First-principles data

We ran r2SCAN on NbCo4Ir in F-43m and found that its unscreened Drude plasma frequency ħω_p is 2.95 eV, its lowest-energy plasmon is 10.44 eV, its plasmonic figure of merit −ε′/ε″ at 633 nm is 0.01, its solar absorptivity of the opaque material is 37 %, its daylight transmission at 10 nm thickness is 16 % and its avg. Im ε_inter for λ from 800 to 2500 nm is 64.
When hexavanadium tridecaoxide (V₆O₁₃) in No. 12 is calculated with r²SCAN+U, the unscreened Drude plasma frequency ħω_p is 1.30 eV, the smallest principal Drude plasma energy ħω_p is 0.17 eV, the lowest-energy plasmon is 0.79 eV, the extent of the optically clear region above the plasmon energy is 0.04 eV, the solar absorptivity of the opaque material is 74 % and the daylight transmission at 10 nm thickness is 72 %.
We ran r2SCAN on ZrGaAl in No. 187 and found that its unscreened Drude plasma frequency ħω_p is 3.23 eV, its smallest principal Drude plasma energy ħω_p is 2.96 eV, its lowest-energy plasmon is 16.09 eV, its solar absorptivity of the opaque material is 48 %, its daylight transmission at 10 nm thickness is 23 % and its hyperbolic window width is 0.00 eV.
When La₂NiRh₃Sn₄ in No. 115 is calculated with r2SCAN, the unscreened Drude plasma frequency ħω_p is 4.00 eV, the smallest principal Drude plasma energy ħω_p is 2.34 eV, the lowest-energy plasmon is 13.42 eV, the plasmonic figure of merit −ε′/ε″ at 633 nm is 0.10, the solar absorptivity of the opaque material is 42 % and the daylight transmission at 10 nm thickness is 35 %.
When LaY₂AlO in No. 123 is calculated with r2SCAN, the unscreened Drude plasma frequency ħω_p is 3.96 eV, the lowest-energy plasmon is 8.80 eV, the plasmonic figure of merit −ε′/ε″ at 633 nm is 0.41, the solar absorptivity of the opaque material is 44 %, the daylight transmission at 10 nm thickness is 26 % and the hyperbolic window width is 0.00 eV.
When Ni₅SnSi in No. 123 is calculated with r2SCAN, the unscreened Drude plasma frequency ħω_p is 2.85 eV, the smallest principal Drude plasma energy ħω_p is 2.70 eV, the lowest-energy plasmon is 16.59 eV, the plasmonic figure of merit −ε′/ε″ at 633 nm is 0.62, the solar absorptivity of the opaque material is 36 % and the daylight transmission at 10 nm thickness is 30 %.
We ran r2SCAN on Ca₅Ni₂Sb in No. 140 and found that its unscreened Drude plasma frequency ħω_p is 2.14 eV, its smallest principal Drude plasma energy ħω_p is 1.34 eV, its lowest-energy plasmon is 11.20 eV, its solar absorptivity of the opaque material is 53 %, its daylight transmission at 10 nm thickness is 40 % and its hyperbolic window width is 0.00 eV.
We ran r²SCAN+rVV10 on AgTeBr₄ in No. 66 and found that its unscreened Drude plasma frequency ħω_p is 4.08 eV, its smallest principal Drude plasma energy ħω_p is 0.27 eV, its lowest-energy plasmon is 3.38 eV, its extent of the optically clear region above the plasmon energy is 0.00 eV, its plasmonic figure of merit −ε′/ε″ at 633 nm is 0.09 and its solar absorptivity of the opaque material is 49 %.
We ran r2SCAN on ordered CaPt₃As₀.₅P₀.₅ in No. 59 and found that its unscreened Drude plasma frequency ħω_p is 3.77 eV, its smallest principal Drude plasma energy ħω_p is 3.19 eV, its plasmonic figure of merit −ε′/ε″ at 633 nm is 0.14, its solar absorptivity of the opaque material is 41 %, its daylight transmission at 10 nm thickness is 28 % and its hyperbolic window width is 0.00 eV.
We ran r2SCAN on PuPdPt2 in P4/mmm and found that its unscreened Drude plasma frequency ħω_p is 2.10 eV, its solar absorptivity of the opaque material is 49 %, its daylight transmission at 10 nm thickness is 14 % and its avg. Im ε_inter for λ from 800 to 2500 nm is 22.
We ran r2SCAN on Ca₆MgIn₅ in No. 65 and found that its unscreened Drude plasma frequency ħω_p is 4.84 eV, its smallest principal Drude plasma energy ħω_p is 4.02 eV, its lowest-energy plasmon is 10.53 eV, its plasmonic figure of merit −ε′/ε″ at 633 nm is 0.38, its solar absorptivity of the opaque material is 35 % and its daylight transmission at 10 nm thickness is 30 %.
When YGaGe in No. 9 is calculated with r2SCAN, the unscreened Drude plasma frequency ħω_p is 1.85 eV, the smallest principal Drude plasma energy ħω_p is 1.79 eV, the lowest-energy plasmon is 14.99 eV, the solar absorptivity of the opaque material is 45 %, the daylight transmission at 10 nm thickness is 24 % and the hyperbolic window width is 0.00 eV.
We ran r2SCAN on TaNb₂W in No. 225 and found that its unscreened Drude plasma frequency ħω_p is 8.51 eV, its lowest-energy plasmon is 14.16 eV, its solar absorptivity of the opaque material is 33 %, its daylight transmission at 10 nm thickness is 21 % and its avg. Im ε_inter for λ from 800 to 2500 nm is 12.
When CaLaY₂Sb₄ in No. 10 is calculated with r²SCAN+rVV10, the unscreened Drude plasma frequency ħω_p is 2.69 eV, the smallest principal Drude plasma energy ħω_p is 2.39 eV, the lowest-energy plasmon is 14.27 eV, the solar absorptivity of the opaque material is 63 %, the daylight transmission at 10 nm thickness is 48 % and the hyperbolic window width is 0.00 eV.
When Sr₃Mg₃Sn₈ in No. 71 is calculated with r2SCAN, the unscreened Drude plasma frequency ħω_p is 4.37 eV, the smallest principal Drude plasma energy ħω_p is 3.53 eV, the lowest-energy plasmon is 12.30 eV, the plasmonic figure of merit −ε′/ε″ at 633 nm is 0.09, the solar absorptivity of the opaque material is 35 % and the daylight transmission at 10 nm thickness is 24 %.
When TaW₂MnB₄ in No. 25 is calculated with r2SCAN, the unscreened Drude plasma frequency ħω_p is 4.48 eV, the smallest principal Drude plasma energy ħω_p is 4.21 eV, the solar absorptivity of the opaque material is 42 %, the daylight transmission at 10 nm thickness is 23 %, the hyperbolic window width is 0.00 eV and the avg. Im ε_inter for λ from 800 to 2500 nm is 37.